Computed values

Task: estimate the ωB97M-V/SMD//B3LYP-D4 result for the aqueous oxidation of the Si-Si bond of SiH(GeH3)(SiH3)-SiH3 (a cluster model of SiGe) by HO2⁻ (3 further explicit waters, etchant at 1 mol/L, multistep oxidation) (remark: this method missed its lab check).
Answer: ΔE$_{elec}$ of the reactant complex vs. separated reactants -34.6 kJ/mol, electronic energy of the intermediate relative to the separated reactants (with the bond whole) -44.7 kJ/mol, electronic energy of the second transition state relative to the separated reactants (Si-O forms, Si-Si breaks and O-O breaks) -8.8 kJ/mol and ΔE$_{elec}$ of the product complex vs. separated reactants -541.4 kJ/mol

Task: estimate the BEEF-vdW on rev-vdW-DF2 geometries result for an ordered monolayer of the thiol C12H26S (R-SH → RS* + ½ H2, R = dodecyl) on bare Cu(100) surface (3.94 molecules per nm², 1 per cell) (remark: not checked against measurements).
Answer: surface work function prior to functionalisation 4.73 eV

Task: estimate the PBE0-D3(BJ) result for gaseous GaMe2(CH2SiMe3).
Answer: shortest Ga-C bond in the coordination sphere of the central atom 1.959 Å, longest Ga–C coordination distance at the Ga center 1.964 Å, IAO atomic charge at the Ga centre 0.92 e and QTAIM charge on the central Ga 1.32 e

Q: What does HISS give for hydrogen interstitial (H_i) in a-In-Ga-Zn-O with In:Ga:Zn = 3:1:2 (168-atom sample no. 4, Fermi level at the conduction band minimum, against ½H2) (remark: a learned potential made the glass; not checked against measurements)?
A: The formation energy of the most favorable site in the +1 charge state is -1.05 eV and the lowest formation energy over sites at charge -1, considering only hydride configurations at -1 is 0.34 eV.

Q: What does rev-vdW-DF2 give for CHCCH_ads → CHC_ads + CH_ads on the Ni/Si-terminated (111) face of NiSi (areal density of preadsorbed Si = 10.4 nm⁻²) (1.16 nm² cell) (remark: this method missed its lab check on clean surfaces' barriers; the surface itself rearranges)?
A: The activation barrier relative to the adsorbed reactant is 2.26 eV, the reverse E$_{a}$ relative to isolated adsorbed products is 2.39 eV and the coverage-induced shift of the transition-state energy from its clean-surface value, both relative to the gas phase is 0.50 eV.

Q: What does HSE06 ΔSCF on r2SCAN+rVV10 geometries give for an O atom (in CH3O3S; bonded to S, and to Zr of the surface; one of 2 alike) of reacted MeSO3H (split into CH3O3S (on Zr) and H (on O)) on hydroxylated monoclinic ZrO2(-111), with 4.5 bridging OH per nm² (coverage 0.75 per nm²) (remark: its lab check passed, but had no case like this; other products may be lower)?
A: The O 1s core ionization energy (relative to the vacuum level of the surface with no adsorbate, calibrated using one experimental peak) is 537.15 eV and the O 1s chemical shift referenced to the substrate's own O 1s line is 2.52 eV.

Task: estimate the HSE06 on r2SCAN+rVV10 geometries result for polar orthorhombic (Pca21) Hf0.5Zr0.5O2 with Ce on 3.12% of the cation sites (stress-free, one quasi-random Zr16Hf15CeO64 cell, uniform polarization reversal with oxygen crossing the cation planes, through Pbcm).
Answer: calculated E$_{gap}$ (at the transition state) 4.03 eV

Q: What does HSE06 ΔSCF on r2SCAN+rVV10 geometries give for a surface Zn atom (bonded to 3 O, and to Cl of the adsorbate; 1.7 Å below the adsorbate-free surface's top heavy atom) beside intact adsorbed Si2Cl6 on bare a-InGaZnO$_{4}$ (coverage 0.86 per nm²) (remark: its lab check passed, but had no case like this; one small patch, and a learned potential made the glass; its calibration, in a metal, may not carry over; at best metastable, as a reacted form is lower)?
A: The Zn 2p3/2 core ionization energy (relative to the vacuum level of the surface with no adsorbate, calibrated using one experimental peak) is 1027.78 eV.

Q: What does ωB97X-D3(BJ) give for gaseous HfH (name: hafnium monohydride)?
A: The energy of zero-point vibrations is 0.104 eV and the ω$_{e}$ is 1672 cm^-1.

Task: estimate the transition-state theory on r2SCAN+rVV10 result for H2O adsorbed on a full inhibitor layer of (dimethylamino)trimethylsilane (bound by SiMe3(NMe2) → SiC5H14N* + ½ H2; 2.0 per nm²) on clean Mo(110) surface (1.54 nm² cell, gas at 10 Pa) (remark: this method missed its lab check on layers' densities and losses; includes a rearrangement of the surface).
Answer: log10 of the equilibrium fractional coverage by the intact molecule at 250 °C, ignoring reactions -7.8

Q: What does r2SCAN+rVV10//rev-vdW-DF2 give for the reaction 3/2 MoSi2(s) + Mo(N(CH3)2)4(g) → Si3N4(s) + 5/2 MoC(s) + H2(g) + 11/2 CH4(g) (remark: this method missed its lab check, putting depositions too far uphill)?
A: The ΔE$_{rxn}$ (electronic) is -11.42 eV, the ΔG at 200 °C with each gas at 1 bar is -14.95 eV, the ΔG at 300 °C with each gas at 1 bar is -15.54 eV and the ΔG at 400 °C with each gas at 1 bar is -16.13 eV.

Task: estimate the ωB97M-V//r2SCAN+rVV10 result for CH2 adsorbed on Si(111), with one H on each top Si atom (coverage 0.87 per nm², reacted: CH3 (with H from the surface, on Si)) (remark: not checked against measurements).
Answer: energy change on reactive adsorption of the gas-phase molecule (negative if exothermic) -5.04 eV

Q: What does HSE06-D3(BJ)//r2SCAN+rVV10 give for the etch step (*Ge)(*GeH)(*Si)Si(OH) + HF(g) → (*GeH)(*Si)SiF(OH) + *GeH (HF breaking the Si-Ge back bond) on Si$_{0.5}$Ge$_{0.5}$(100) surface with OH on the Si atom and H on the Ge atom of every dimer, on alternating sides of the dimer row (at the Si that starts bonded to O at 1.66, Si at 2.36, Ge at 2.39 and Ge at 2.47 Å, whose 2.39 Å bond breaks, 1.22 nm² cell) (remark: r2SCAN+rVV10 missed its lab check on barriers; one random arrangement of the alloy)?
A: The activation energy from the adsorbed state is 1.89 eV, the E(TS) − E(separated reactants) is 1.23 eV and the backward activation energy E$_{a}$,b is 1.80 eV.

Q: What does rev-vdW-DF2 give for dissociation of adsorbed SiF₂I₂ into SiFI₂* and F* on Si-terminated Mo₃Si(110)?
A: The F-Si bond length in the transition state (breaking bond) is 2.65 Å, the modulus of the imaginary harmonic frequency of the transition structure on a rigid slab is 120 cm^-1, the transition-state net Bader charge of the adsorbate is -0.91 e and the zero-point energy contribution to the forward activation barrier is -0.04 eV.

Q: What does PBE0-D3(BJ) on r2SCAN+rVV10 geometries give for one CH4 molecule in a-C:H with 36 at.% H (modeled as C$_{96}$H$_{54}$) (at one cell's lowest site, centred 2.63 Å from the nearest atom of the undisturbed glass, closest contact H to H 2.10 Å) (remark: not checked against measurements; the glass is a bond-switching model)?
A: The incorporation energy relative to the isolated gas species (negative if bound) is -0.29 eV.

Task: estimate the r2SCAN+rVV10//rev-vdW-DF2 result for Ta(CH$_{3}$)$_{2}$Cl$_{2}$ adsorbed on the Al-terminated Al$_{3}$Ta(110) surface (remark: the same calculation in rev-vdW-DF2 missed its lab check).
Answer: formation energy ΔE$_{f}$ with respect to solid tantalum and gaseous CH$_{4}$, HCl and H$_{2}$ -2.06 eV

Q: What does r²SCAN give for LiTaO3 (R3c) (LiNbO3-type structure, in tension along [10-11], other stresses relaxed) (remark: past the first instability in r2SCAN)?
A: The elastic strain energy per atom under a tensile strain of 15% is 103.9 meV atom⁻¹, the elastic strain energy per atom under a tensile strain of 17.5% is 128.4 meV atom⁻¹, the elastic strain energy per atom under a tensile strain of 18.9% is 142.7 meV atom⁻¹, the elastic strain energy per atom under a tensile strain of 20% is 153.4 meV atom⁻¹, the elastic strain energy per atom under a tensile strain of 21.2% is 165.7 meV atom⁻¹ and the elastic strain energy per atom under a tensile strain of 22.5% is 177.6 meV atom⁻¹.

Q: What does RPBE give for a regular Al-O bond near the interface of Al2O3 on Al0.25Ga0.75N(0001) (1.6 Å into the amorphous Al2O3 from interface 1, the Ga face, (0001), of Al0.25Ga0.75N against Al2O3, total charge 0, reaction: among the atoms of Al-O + H2O, a step that breaks Ga-O, O-Al, O-Al, Al-O and O-H and forms Ga-O, Al-O, O-H, O-Al, Al-O, Al-O and Al-O) (remark: one path at one site in one model; a more direct path may be much lower; more than one step, with one saddle converged; not checked against measurements)?
A: The energy barrier from the initial state to the transition state is 0.67 eV and the energy of the transition state relative to the final state is 1.35 eV.

Task: estimate the vdW-DF2 result for Hf(NMe2)4 on the clean Ru(0001) surface (coverage 0.99 per nm², intact).
Answer: length of the shortest adsorbate-to-surface Hf-Ru bond 3.02 Å

Q: What does RPBE//rev-vdW-DF2 give for the reaction Ti(CH3)* → Ti* + CH3* on Al-terminated γ-TiAl(110) (remark: may include the slab's own magnetism)?
A: The activation barrier relative to the adsorbed reactant is 0.85 eV.

Q: What does LC-ωPBE-D3(BJ)/SMD//B3LYP-D4 give for the Si-C bond-breaking step in the aqueous etch of Si(OSiH$_{3}$)$_{3}$-CH$_{3}$ (low-k organosilicate glass cluster model) by two HF (3 further explicit waters, etchant at 1 mol/L, its parts already together, associative path) (remark: this method missed its lab check)?
A: The Gibbs free energy of the reactant complex relative to the separated reactants at 25 °C is 35.8 kJ/mol, the first transition-state free energy with respect to infinitely separated reactants (silicon–fluorine bond formation and hydrogen transfer, 25 °C) is 88.5 kJ/mol, the Gibbs free energy of the intermediate (adduct) relative to the separated reactants at 25 °C is 76.8 kJ/mol, the Gibbs free energy of TS2 (Si–C bond cleavage with 2 H transfers) relative to the separated reactants at 25 °C is 181.7 kJ/mol and the Gibbs free energy of the product complex relative to the separated reactants at 25 °C is -57.7 kJ/mol.

Task: estimate the transition-state theory on rev-vdW-DF2//r2SCAN+rVV10 result for the reaction [C2H3O2]* + Hf(NMe2)4 → NMe2* + [C2H3O2]Hf(NMe2)3* (Hf(NMe2)4 = tetrakis(dimethylamido)hafnium) at a full inhibitor layer of acetic acid (bound by AcOH + OH* → C2H3O2* + H2O; 5.7 per nm²), less one molecule per cell, on OH-covered wurtzite CoO(0001) (5.7 bridging OH/nm²) as a model for the native oxide on Co (1.40 nm² cell, gas at 10 Pa) (remark: not checked against measurements; from a constrained structure, not a true saddle; other bonds change too; the top may be a constrained point on the way into the layer; this method nearly closes the oxide's gap; with estimated vibrations).
Answer: log10 of the rate constant from the adsorbed state in s⁻¹ at 250 °C -16.9

Task: estimate the transition-state theory on optB88-vdW//r2SCAN+rVV10 result for tetrakis(dimethylamido)hafnium adsorbed on a full inhibitor layer of trichloro(propyl)silane (bound by Si(nPr)Cl3 + H* → SiC3H7Cl2* + HCl; 2.6 per nm²), less one molecule per cell, on a-Si$_{3}$N$_{4}$ surface bearing 4.3 NH$_{2}$ groups and 4.3 NH groups per nm² (1.16 nm² cell, gas at 10 Pa) (remark: not checked against measurements; a better pose may have been missed; one patch of a glass that a learned potential made; the slab has a lower form; with estimated vibrations).
Answer: log10 of the equilibrium fractional coverage by the intact molecule at 250 °C, ignoring reactions -7.8

Task: estimate the B2GP-PLYP-D3(BJ)//ωB97X-D3(BJ) result for the gas-phase dissociation Cu(NEt2) → Cu + NEt2 (remark: not checked against measurements).
Answer: BDE(0 K) 2.03 eV

Task: estimate the r²SCAN result for a complex of oxygen in an interstitial position and a sulfur substitutional in germanium (Ge) (at the measured lattice, charge 0, C1 symmetry, atom: the defect's S, with 3 Ge as neighbours).
Answer: single-atom spring constant k$_{max}$ along the stiffest direction with all other atoms clamped 13.0 eV/Å², second-largest eigenvalue of the single-atom Hessian (all other atoms frozen) 8.53 eV/Å² and on-site IFC (softest axis, other atoms fixed) 1.38 eV/Å²

Q: What does HSE give for oxygen interstitial (O_i) in a-In-Ga-Zn-O with In:Ga:Zn = 10:1:1 (at a site where it rests at charge 0 as a peroxide ion, with O bonded to In at 2.24 Å, Ga at 2.26 Å, In at 2.27 Å, and O bonded to In at 2.14 Å, In at 2.29 Å, Fermi level at the conduction band minimum, against ½O2) (remark: a learned potential made the glass; not checked against measurements, and a related check on crystals missed; one site in one model)?
A: The E$_{form}$, charge state 0 is 0.99 eV and the E$_{form}$, charge state -2 is 0.03 eV.

Task: estimate the RPBE on rescaled r2SCAN geometries result for a free-standing 2.32 nm thick (110) film of RhAl (Pm-3m) (11 atomic layers, 300 K, current along [001]) (remark: not checked against measurements).
Answer: G$_{ball}$/W 15.3 G₀/nm, ballistic conductance per unit cross-sectional area 0.505 ×10¹⁵ S/m², ratio of ballistic conductance per cross-sectional area to that of the bulk 1.05 and ratio of electrical conductivity to that of the bulk for a common constant relaxation time 0.878

Task: estimate the DD-r2SCAN result for the arsenic vacancy in aluminium arsenide (AlAs) (in its lowest form at each charge) (remark: not checked against measurements).
Answer: E(+1/-1) - E$_{VBM}$ 1.42 eV, dε(+1/-1)/dP, referenced to the VBM -40 meV/GPa and d[E$_{C}$ − ε(+1/-1)]/dP 22 meV/GPa

Q: What does HSE give for tantalum in an interstitial position in γ-indium(II) selenide (remark: a lower state may be missing; a charge may not be stable; this method missed its lab check on levels)?
A: The 0–0 transition energy for electron capture starting from charge state +3 is 0.93 eV, the reorganisation energy λ for electron capture by a centre of charge +3 is 0.10 eV, the emission peak energy for radiative electron capture in charge state +3 is 0.83 eV and the luminescence band width at 300 K for capture of an electron by the defect with charge +3 is 0.17 eV.

Task: estimate the RPBE on rescaled r2SCAN geometries result for a free-standing (100) nanofilm (thickness 1.1 nm) of cubic cobalt monosilicide (CoSi) (P2$_{1}$3) (20 atomic layers, both faces Co/Si-terminated and cut 0.87 Å above the next Co/Si layer, with 5.2 F atoms/nm² adsorbed in an ordered layer on the top face) (remark: this method missed its lab check on elements' work functions).
Answer: work function Φ averaged over both faces 5.16 eV

Q: What does r2SCAN on HSE06 geometries give for a complex of hydrogen in an interstitial position and the aluminum vacancy in aluminium nitride (AlN) (charge -1, spin 1/2, about Cs symmetry)?
A: The combined contribution of all aluminum atoms to the net spin magnetisation is 0.00 electrons, the combined contribution of all hydrogen atoms to the net spin magnetisation is 0.00 electrons and the combined contribution of all nitrogen atoms to the net spin magnetisation is 0.99 electrons.

Q: What does RPBE//rev-vdW-DF2 give for AlH(N(CH3)2)2 adsorbed on Al-terminated Al3Ti(110) (remark: the same calculation in rev-vdW-DF2 missed its lab check)?
A: The adsorption energy ΔE$_{ads}$ (exothermic negative) is -1.51 eV and the formation energy ΔE$_{f}$ with respect to solid aluminum and gaseous CH$_{4}$, NH$_{3}$ and H$_{2}$ is 3.05 eV.